According to r2SCAN+U shifted to the HSE06 gap, KFe$_{2}$Al$_{3}$Si$_{2}$O$_{10}$(OH)$_{2}$ [#1] has a n(589 nm) nearly ⊥ ab of 1.65, a 589 nm refractive index along an indicatrix axis inclined at 11° to b of 1.66 and a refractive index at 589 nm in a direction 20° from the a axis of 1.67.
According to r2SCAN+rVV10, K$_{2}$TlNbBr$_{8}$ [#2] has an E above hull of 50 meV atom⁻¹, a crystal binding energy relative to isolated atoms of 3.19 eV/atom, a density ρ of 4.25 g/cm^3 and a DFT+SOC formation energy of -1.269 eV/atom.
At the DFT (r2SCAN) level, Sc5SeS4 [R-3m] shows a visible light transmission (VLT) through a 10 nm film of 74 %, a width of the photon-energy range with hyperbolic dispersion of 0.00 eV and an average interband dielectric loss factor ε″ over the 800–2500 nm band of 17.
According to DFT (r2SCAN), Ba2SrCu2HgO6 [P4/mmm] has a net magnetic moment μ of 0.00 μ_B/atom.
At the r2SCAN+rVV10 level, Gd$_{6}$FeCl$_{10}$ [#2] shows a chlorine 3p occupation number per atom of 5.4 and an occupied Cl 3p band center relative to the valence band maximum of -5.69 eV.
According to DFT (r2SCAN), Ta$_{14}$NbRh [#65] has a formation energy per atom of -0.09 eV/atom.
According to DFT (r2SCAN), NdCrGe$_{3}$ [#194] has an average interband dielectric loss factor ε″ over the 800–2500 nm band of 25.
At the DFT (r2SCAN) level, Hf$_{5}$TaRu$_{6}$ [#71] shows an imaginary part of the dielectric constant due to interband transitions at 3 eV of 20 and an imaginary part of the dielectric constant due to interband transitions at 5 eV of 14.
According to DFT (r2SCAN), NiRhB [Fdd2] has a Ni-3d N(E$_{F}$) per eV per Ni atom of 0.82, a Rh-4d N(E$_{F}$) per eV per Rh atom of 0.49 and a B-2p N(E$_{F}$) per eV per B atom of 0.085.
At the DFT (r2SCAN) level, Y2FeCuC [P4/mmm] shows an imaginary part of the dielectric constant due to interband transitions at 3 eV of 11 and an imaginary part of the dielectric constant due to interband transitions at 5 eV of 5.5.
At the DFT (r2SCAN) level, Nb4C3S [P63/mmc] shows an imaginary part of the dielectric constant due to interband transitions at 0.5 eV of 42, an imaginary part of the dielectric constant due to interband transitions at 0.75 eV of 44, an imaginary part of the dielectric constant due to interband transitions at 1 eV of 36, an imaginary part of the dielectric constant due to interband transitions at 1.25 eV of 44, an imaginary part of the dielectric constant due to interband transitions at 1.5 eV of 40 and an imaginary part of the dielectric constant due to interband transitions at 2 eV of 28.
At the DFT (r2SCAN) level, Ba$_{2}$AgAu$_{3}$Ge$_{4}$ [#115] shows an imaginary part of the dielectric constant due to interband transitions at 0.5 eV of 61, an imaginary part of the dielectric constant due to interband transitions at 0.75 eV of 36, an imaginary part of the dielectric constant due to interband transitions at 1 eV of 20, an imaginary part of the dielectric constant due to interband transitions at 1.25 eV of 21, an imaginary part of the dielectric constant due to interband transitions at 1.5 eV of 18 and an imaginary part of the dielectric constant due to interband transitions at 2 eV of 12.